{"formula": "B3 AlAs", "case": "Cu substituting for Al (Cu_Al), 1 in 16", "xc": "DFT-r2SCAN", "remark": "doubtful: the moment doesn't fit the electron count, so bands are partly filled on this k-mesh", "net spin magnetisation per cell [μB]": 0.889, "max. atomic spin moment ms [μB]": 0.192}
{"formula": "MnO6Sc2Ti", "sg": "R3", "case": "Ag substituting for Mn (Ag_Mn), 1 in 4", "xc": "MS1", "net spin magnetisation per cell [μB]": 14, "max. atomic spin moment ms [μB]": 4.228}
{"formula": "NpOS", "sg": "P4/nmm", "case": "P substituting for S (P_S), 1 in 8", "xc": "DFT-PBEsol", "net spin magnetisation per cell [μB]": 23, "max. atomic spin moment ms [μB]": 2.642}
{"formula": "Sr3V2O8", "sg": "R-3m", "case": "Sn substituting for V, 25% Sn", "xc": "DFT-PBEsol", "net spin magnetisation per cell [μB]": 1}
{"formula": "lambda-MnO2", "case": "neutral O vacancy (V_O), 24-atom cell", "xc": "DFT-r2SCAN", "remark": "not the ground state", "net spin magnetisation per cell [μB]": 25.92, "max. atomic spin moment ms [μB]": 3.065}
{"formula": "BaSe3Si", "sg": "C2/m", "case": "As substituting for Se (As_Se) (3-fold site), 4.17% As", "xc": "DFT-r2SCAN", "net spin magnetisation per cell [μB]": 1, "max. atomic spin moment ms [μB]": 0.363}
{"formula": "N2PbS2", "sg": "P212121", "case": "neutral N vacancy (V_N) (1-fold site), 40-atom cell", "xc": "rVV10", "net spin magnetisation per cell [μB]": 1, "max. atomic spin moment ms [μB]": 0.313}
{"formula": "AgGa2LiS4", "sg": "I-42m", "case": "Zn substituting for Ga (Zn_Ga), 1 in 8", "xc": "DFT-r2SCAN", "remark": "doubtful", "net spin magnetisation per cell [μB]": 1.002}
{"formula": "Ge2LuO7Y", "sg": "C2", "case": "neutral Ge vacancy (V_Ge), 33-atom cell", "xc": "DFT-PBEsol", "net spin magnetisation per cell [μB]": 4, "max. atomic spin moment ms [μB]": 0.923}
{"formula": "CdI2-type S2Si", "case": "vanadium substituting for Si, 1 in 9", "xc": "optB86b-vdW+U", "net spin magnetisation per cell [μB]": 1.088, "max. atomic spin moment ms [μB]": 1.443}
{"formula": "BaCoO8Se2", "sg": "R-3", "case": "neutral F interstitial (F_i), 36-atom cell", "xc": "r²SCAN+rVV10", "net spin magnetisation per cell [μB]": 10, "max. atomic spin moment ms [μB]": 2.895}
{"formula": "Ba3In2O6", "sg": "I4/mmm", "case": "Cs substituting for Ba (22-fold site), 1 in 9", "xc": "r²SCAN+D3(BJ)", "remark": "doubtful", "net spin magnetisation per cell [μB]": 0.066, "max. atomic spin moment ms [μB]": 0.210}
{"formula": "MnTaTe2", "case": "neutral Mn vacancy (V_Mn) in a sheet, 32-atom cell", "xc": "DFT-HSE06", "remark": "doubtful: the k-mesh, or the interpolation on it, may be too coarse", "net spin magnetisation per cell [μB]": 16.61}
{"formula": "BaO9Sr2Ti3", "sg": "P-3m1", "case": "neutral O vacancy (V_O) (site 2 of 2), 30-atom cell", "xc": "DFT-PBEsol", "remark": "doubtful: the moment doesn't fit the electron count, so bands are partly filled on this k-mesh", "net spin magnetisation per cell [μB]": 0.567, "max. atomic spin moment ms [μB]": 0.070}
{"formula": "Ba3Fe2O5Te", "sg": "P4/mmm", "case": "P substituting for O (site 2 of 2), 1 in 15", "xc": "DFT-r2SCAN", "remark": "not the ground state", "net spin magnetisation per cell [μB]": 28.55, "max. atomic spin moment ms [μB]": 3.890}
{"formula": "CaO4Sb2", "sg": "C2/m", "case": "neutral H interstitial (H_i), 28-atom cell", "xc": "r²SCAN+D3(BJ)", "remark": "doubtful", "net spin magnetisation per cell [μB]": 1}